Calculated properties

HISS predicts that interstitial platinum in wurtzite GaN (space group P6₃mc, hexagonal) (total spin moment of 1 μB in the +1 charge state and 0 μB in the 0 charge state) (remark: such values missed their lab check) has a relaxation energy in charge state +1, from the equilibrium geometry of charge state 0 of 0.65 eV, a dimensionless Huang–Rhys coupling constant S for the defect relaxing in charge state +1 from its charge 0 geometry of 30, an effective phonon energy at charge +1, +1/0 configuration coordinate of 18 meV, a relaxation energy in charge state 0, from the equilibrium geometry of charge state +1 of 0.94 eV, a dimensionless Huang–Rhys coupling constant S for the defect relaxing in charge state 0 from its charge +1 geometry of 31 and an effective phonon energy at charge 0, +1/0 configuration coordinate of 27 meV.
r2SCAN+rVV10 gives a free-standing (101) film of 5 cation layers cut from tetragonal (P42/nmc) ZrO2 (indexed on a 3.6 × 3.6 × 5.2 Å cell, with 1 HF taken up on each face per 45 Å² cell) (remark: not checked against measurements; sensitive to the arrangement of H; the k-mesh can miss a band edge) an ionisation energy I (mean of top and bottom faces) of 7.62 eV, an average electron affinity (EA) of the top and bottom surfaces of 3.08 eV and a calculated band gap (counting any surface states) of 4.5 eV.
ωB97M-V//ωB97X-D3(BJ) gives the gas-phase dissociation AlF3(OMe2)⁻ (in loosely held pieces) → AlF3⁻ + Me2O (remark: not checked against measurements; the ion is at best metastable; a dipole-bound anion wouldn't show in this basis) an E_diss at 0 K of 0.25 eV.
optB88-vdW//rev-vdW-DF2 predicts that CHOH* → CH* + OH* on Ni-terminated δ-Ni₂Si(100) (b < a < c) (remark: not checked against measurements) has a ΔrE for separately adsorbed species of -0.71 eV.
HSE06 predicts that near-interface Si dangling bond (back bonds: 2 Si, 1 O) in Al₂O₃ on Si(001) (0.6 Å into the Si from interface 1, the upper (001) face of Si against Al2O3, total charge 0, reaction: Si-H + H2O → Si-OH + H2) (remark: one path at one site in one model; not checked against measurements) has a reactant-state energy measured from the neutral passivated site and a gas-phase H₂O molecule at infinite separation of -0.03 eV, an ETS − [E(neutral passivated site) + E(H₂O, gas)] of 1.25 eV and a final-state energy relative to the isolated neutral passivated site and gas-phase H₂O of 0.03 eV.
r2SCAN+rVV10 gives the band of the O-H stretch of hydrogen-bonded OH bonded to Ga (2 modes per cell) on hydroxylated β-Ga₂O₃(010) surface with 5.8 terminal and 5.8 bridging OH groups per nm² (cell covering 1.4 square nanometres) a mean length of the bonds involved in the stretch of 0.975 Å and a hydrogen-bonded H···O separation of 1.91 Å.
LDA predicts that anatase TiO2 with 6 Hf for Ti in 8 formula units (one quasi-random cell, stress-free, space group C2/m, the ideal anatase cell's axes a ≤ b, single domain at 0 K and fixed strain) (remark: the same calculation in r2SCAN+rVV10 missed its lab check) has an average static dielectric constant of 18.3, a zero-frequency relative permittivity along a of 20.7, a static dielectric constant along b of 19.9 and a static permittivity parallel to the c axis of 14.2.
HSE06 on r2SCAN geometries gives a Ga atom (bonded to 5 O; to 4 O without the defect; 3.48 Å from the defect) at an O vacancy (charge +2; the missing O was bonded to 1 In and 3 Zn; nearest metals Zn at 2.0 Å, In at 2.2 Å, Zn at 2.4 Å, Zn at 2.7 Å and Zn at 3.3 Å) in am-InGaZnO₄ (remark: such values missed their lab check; a learned potential made the glass; includes a lasting rearrangement of the glass; the sign means little, as η is near 1) a C_Q (e²qQ/h) of ⁷¹Ga of -16.2 MHz.